gaseous AlMe(NEt2), name: (diethylamido)(methyl)aluminium by binary-encounter-Bethe (BEB) theory on G0W0 levels//ωB97X-D3(BJ) (remark: this method missed its lab check) → maximum total electron ionization cross section σ_max 21.4 Å²
diamond(111), with one H on each top C atom, after replacing 9.1 H per nm² by F, periodic surface cell, 0.88 nm² in area by RPBE//r2SCAN+rVV10 (remark: r2SCAN+rVV10 missed its lab check on level shifts) → ΔV_vac relative to the unmodified surface, referenced to the bulk-like potential in the slab interior 2.49 eV
beta-Si3N4 (P63/m), silicon-magnesium pair (Si_N–Mg_Si), ground-state configuration in each charge state by DD-r2SCAN (remark: the supercell may bias an open shell's anisotropy; not checked against measurements) → lowest principal value of the force dipole tensor at defect charge q = 0 (positive when it dilates the crystal) -2.3 eV, P2 (q = 0), elastic dipole tensor eigenvalue with P1 ≤ P2 ≤ P3 (positive for expansion) 12.6 eV, highest principal component of the elastic dipole tensor, P_max (charge state 0, positive for expansion of the host) 22.9 eV
bare Ge(100), with buckled dimers (p(2×2)), reaction SiH2(NEt2)2 → SiH2(NEt2)* + NEt2* (dissociative adsorption), 1.28 nm² cell by RPBE//r2SCAN+rVV10 (remark: not checked against measurements) → binding energy before reaction (negative if bound) 0.56 eV, ΔE_rxn from the separated reactants to the product 0.64 eV, reaction energy at the most stable site found, from separated reactants to product 0.46 eV
H-precovered InN(0001), reaction site excepted, reaction C2H5* + H* → C2H6(g) (recombinative desorption) at two neighbouring top atoms (In-C2H5 and In-H), 0.75 ML H coverage, 1.30 nm² surface cell by RPBE//r2SCAN+rVV10 (remark: r2SCAN+rVV10 missed its lab check on barriers) → Ea 1.63 eV
the aqueous cleavage of the Si-N bond of Si(NH2)2(OH)-NHSiH3 (a cluster model of silicon nitride) by F⁻, 4 further explicit waters, etchant at 1 mol/L, associative path by ωB97M-V/SMD//B3LYP-D4 (remark: this method missed its lab check) → electronic energy of the pre-reaction complex with respect to the separated reactants -53.5 kJ/mol, electronic energy of transition state 1 (silicon–fluorine bond formation) referenced to the infinitely separated reactants -23.1 kJ/mol, electronic energy of the first intermediate (adduct) relative to the separated reactants -53.3 kJ/mol, Eel(TS2, H transfer) − Eel(separated reactants) -3.9 kJ/mol, ΔE_elec of INT2 (adduct) vs. separated reactants -15.1 kJ/mol, ΔEel(TS3, Si–N cleavage + H transfer) vs. separated reactants -12.2 kJ/mol
dissociation of adsorbed N2O into adsorbed N2 and O on CO-precovered Rh(111) (9.9 CO per nm²), slab area 1.01 × 10⁻¹⁴ cm² per cell by r2SCAN+rVV10//rev-vdW-DF2 (remark: the same calculation in rev-vdW-DF2 missed its lab check on clean surfaces' barriers; the saddle is mainly another motion than the bond's breaking; the slab's lower magnetic state isn't used) → reaction barrier measured from the adsorbed reactant 0.91 eV, activation energy of the reverse reaction from the separately adsorbed products 2.92 eV, apparent activation barrier, referenced to the gas-phase reactant 0.16 eV, ΔEa,app (covered − clean), with gas-phase reference states 0.71 eV
a-InGaZnO (In:Ga:Zn = 2:3:1), O atom (bonded to 1 In and 2 Ga; to 1 In and 3 Ga without the defect; 2.81 Å from the defect) at interstitial H (charge -1; as a hydroxyl; nearest metals In at 2.6 Å, Ga at 2.8 Å, In at 2.9 Å, Ga at 3.0 Å and In at 3.1 Å) by r2SCAN (remark: such values missed their lab check; a learned potential made the glass; metals trap two of the electrons, and in HSE06 such forms are almost never as stable as charge +1; includes a lasting rearrangement of the glass) → C_Q(¹⁷O) 5.38 MHz, asymmetry parameter of the nuclear quadrupole interaction 0.12
TaN (P-6m2), interstitial bromine diffusion, Br on the N site with that atom kicked out in the ground state, along the fastest diffusion direction, [001], at 1 bar Br2, assuming a dilute solution and no compound formation by PBEsol + harmonic transition-state theory on rescaled r2SCAN geometries and vibrations (remark: not checked against measurements; the small cell strains the interstitial, raising its energy; the small cell strains the saddle, raising its energy; a lower path may have been missed; reaching this path from the most stable site may cost more) → log10 permeability in atoms/(m·s) at 100 °C -208.2, log10 permeability in atoms/(m·s) at 400 °C -107.9, log10 permeability in atoms/(m·s) at 800 °C -61.4
amorphous Ga-Zn-O with Ga:Zn = 2:1, O atom (bonded to 3 Ga; 2.56 Å from the defect) at interstitial H (charge -1; as H on metal; nearest metals Zn at 1.6 Å, Ga at 1.8 Å, Ga at 2.9 Å, Zn at 3.1 Å and Zn at 3.2 Å) by r2SCAN (remark: not checked against measurements; a learned potential made the glass; usually not the lowest form at this charge; without the cell's charged background, about 0.2 eV higher per unit of positive charge; with the core hole its sign may differ) → initial-state O 1s core-level binding energy shift relative to the O average in the defect-free film 0.08 eV, ΔEB(O 1s, initial state) with respect to the same site in the defect-free cell -0.17 eV
Si3H8(ads) on NbSi2(10-12) with Si termination and a precoverage of 13.7 Si/nm², slab area 1.53 × 10⁻¹⁴ cm² per cell by r2SCAN+rVV10//rev-vdW-DF2 (remark: the same calculation in rev-vdW-DF2 missed its lab check on clean surfaces; an adsorbed state may be short-lived; it may split as it lands; the layer has a lower arrangement that the search missed; it binds differently on the clean surface) → E_ads − E_ads(clean surface), positive if weaker 1.04 eV
amorphous In-Zn-O with In:Zn = 5:1, In atom (bonded to 6 O; to 5 O without the defect; 3.37 Å from the defect) at interstitial H (charge +1; as a hydroxyl; nearest metals Zn at 2.5 Å, In at 2.6 Å, In at 2.7 Å, In at 2.9 Å and In at 3.1 Å) by HSE06 on r2SCAN geometries (remark: such values missed their lab check, which had only other elements; a learned potential made the glass) → indium-115 quadrupolar coupling C_Q 234 MHz